HfO2 (Pca21), F on O's site next to F on O's site, charge -1, spin 1/2, on the O site with 3 Hf at a mean 2.10 Å and the O site with 4 Hf at a mean 2.18 Å, about C1 symmetry, nucleus: Hf with 6 O at 2.13 to 2.23 Å and 1 F at 2.30 Å, 3.31 Å from the atom with the most spin by PBEsol on HSE06 geometries (remark: this charge is never the stable one; the electron may be partly the host's own) -> Voronoi spin population of the atom 0.088 electrons